Calculated properties

## K2CrNpSe4 (space group P2/m, no. 10)
r2SCAN+rVV10 results
centroid of the occupied Np 5f PDOS (EF = 0): -0.91 eV
4p orbital population per Se atom (occupied states): 4.8
centroid of the occupied Se 4p PDOS (EF = 0): -3.11 eV

## In2Mo15Se19 (space group R-3c, no. 167)
r2SCAN results
centroid of the occupied Se 4p PDOS (EF = 0): -3.17 eV

## Y4AsTe2S (space group P2/m, no. 10)
r2SCAN+rVV10 results
centroid of the occupied Te 5s PDOS (EF = 0): -12.52 eV
5p orbital population per Te atom (occupied states): 4.6
centroid of the occupied Te 5p PDOS (EF = 0): -4.12 eV
3p orbital population per S atom (occupied states): 4.6
centroid of the occupied S 3p PDOS (EF = 0): -5.54 eV

## La3Bi2Se (space group Immm, no. 71)
r2SCAN+rVV10 results
centroid of the occupied Bi 6p PDOS (EF = 0): -2.35 eV
4p orbital population per Se atom (occupied states): 4.6
centroid of the occupied Se 4p PDOS (EF = 0): -4.19 eV

## CuCrTaS4 (space group Imma, no. 74)
r2SCAN results
centroid of the occupied S 3p PDOS (EF = 0): -4.58 eV

## Ba5Ga5Bi (space group P-6m2, no. 187)
r2SCAN results
centroid of the occupied Bi 6s PDOS (EF = 0): -10.68 eV
6p orbital population per Bi atom (occupied states): 4.8
centroid of the occupied Bi 6p PDOS (EF = 0): -2.25 eV

## La2GeSe (space group Pmmn, no. 59)
r2SCAN+rVV10 results
centroid of the occupied Ge 4p PDOS (EF = 0): -0.84 eV
4p orbital population per Se atom (occupied states): 4.6
centroid of the occupied Se 4p PDOS (EF = 0): -3.51 eV

## Tl2CoCr2Se6 (space group C2/m, no. 12)
r2SCAN results
centroid of the occupied Cr 3d PDOS (EF = 0): -2.10 eV
4p orbital population per Se atom (occupied states): 4.5
centroid of the occupied Se 4p PDOS (EF = 0): -2.86 eV

## Y3BiTe2 (space group Immm, no. 71)
r2SCAN+rVV10 results
centroid of the occupied Te 5s PDOS (EF = 0): -12.95 eV
5p orbital population per Te atom (occupied states): 4.5
centroid of the occupied Te 5p PDOS (EF = 0): -4.67 eV

## Li3NpTi2Se6 (space group C2/m, no. 12)
r2SCAN results
centroid of the occupied Se 4p PDOS (EF = 0): -3.28 eV

## La6Ge2PTe3 (space group C2/m, no. 12)
r2SCAN+rVV10 results
centroid of the occupied Ge 4p PDOS (EF = 0): -1.21 eV
3p orbital population per P atom (occupied states): 3.9
centroid of the occupied P 3p PDOS (EF = 0): -2.46 eV
5s orbital population per Te atom (occupied states): 1.6
centroid of the occupied Te 5s PDOS (EF = 0): -11.66 eV
5p orbital population per Te atom (occupied states): 4.4

## La6Bi2TeSe3 (space group C2/m)
r2SCAN+rVV10 results
centroid of the occupied Se 4p PDOS (EF = 0): -4.43 eV